Crystal	Symmetry	Case	Functional	Shortest Al–As separation, defect charge +3 [Å]
zinc-blende GaAs	F-43m	interstitial Al	HSE	2.46